First-principles data

monoclinic AgCrSe3Sr in No. 11 by DFT (r2SCAN) → formation energy -1.1 eV per atom
tetragonal Nb5Se2 in No. 139 by DFT (r2SCAN) (remark: doubtful: it includes the strain energy of another functional's geometry) → formation energy -0.5 eV per atom
MnFeCo4Ni4 in Pmm2 by DFT (r2SCAN) (remark: doubtful) → formation energy 0.0 eV per atom
tetragonal AcNaPb2S4 in No. 139 by DFT-PBEsol → formation energy -1.2 eV per atom
YLu3Zn4P4O4 in Pm by vdW-DF2 (remark: doubtful: it includes the strain energy of another functional's geometry) → formation energy -1.9 eV per atom
tetragonal Al5Ru in No. 140 by DFT (r2SCAN) → formation energy -0.4 eV per atom
rhombohedral BiO6PbScSr in No. 146 by hybrid DFT (HSE06) → formation energy -2.1 eV per atom
CdSr3CaO5 in Cm by DFT (r2SCAN) → formation energy -2.7 eV per atom
tetragonal GaGePt2Y in No. 129 by DFT (r2SCAN) → formation energy -1.0 eV per atom
triclinic S2SeSn2Te3Ti in No. 1 by r²SCAN+D3(BJ) → formation energy -0.5 eV per atom
tetragonal La3N3Pd2Si2 in No. 139 by hybrid DFT (HSE06) (remark: doubtful: it includes the strain energy of another functional's geometry) → formation energy -1.3 eV per atom
hexagonal Mg3Sc3Y in No. 176 by DFT (r2SCAN) → formation energy 0.0 eV per atom
BaFeP in P4/nmm by BEEF-vdW (remark: doubtful: it includes the strain energy of another functional's geometry) → formation energy -0.7 eV per atom
orthorhombic ScSeTe in No. 63 by DFT (LDA) (remark: doubtful: it includes the strain energy of another functional's geometry) → formation energy -1.2 eV per atom
monoclinic Br4Cs2Pb in No. 12 by DFT (r2SCAN) → formation energy -1.8 eV per atom
orthorhombic Ni3O8V2 in No. 64 by DFT (r2SCAN) → formation energy -2.0 eV per atom